Calculated properties

1. SrBi2Nb2O9 (space group Cmc2_1): revPBE (remark: the highest polar mode's) TO phonon wavenumber at the Brillouin zone centre 830 cm⁻¹